Calculated properties

compound  symmetry  case  method  remark  result
gas-phase dissociative ionization e⁻ + TiEtCl2 → TiEtCl + Cl⁺ + 2 e⁻  -  -  r2SCAN-D4//ωB97X-D3(BJ)  not checked against measurements  E$_{th}$ (thermochemical, 0 K) 17.97 eV
clean GaAs(001)-β2(2×4)  -  reaction SiH4(g) → SiH3* + H* (dissociative adsorption; SiH3 goes to the As atom and H to the Ga atom) at a threefold atom at the trench's edge and the dimer atom that it bears (bare Ga and bare As), 2.55 nm² cell  ωB97M-V//r2SCAN+rVV10  not checked against measurements  binding energy before reaction (negative if bound) -0.39 eV; reaction energy relative to the separated reactants -0.77 eV
CHC(ads) → C2(ads) + H(ads) on Si-terminated Mo$_{3}$Si(110)  -  -  r2SCAN+rVV10//rev-vdW-DF2  not checked against measurements  energy of reaction with all species adsorbed separately 0.48 eV
α-Al2O3  R-3c  Ge on Al's site, charge +1, no free-carrier scattering, 1e20 defects/cm³, 300 K, relaxation-time approximation  HSE06 (partly with r2SCAN force constants) + T-matrix and Boltzmann transport  the same calculation in r2SCAN missed its lab check on dopants that give free carriers; the defect's scattering is probably a little low  frequency at which the cumulative κ$_{L}$ reaches 50% of its total 4.5 THz; phonon mean free path at 50% cumulative thermal conductivity 50 nm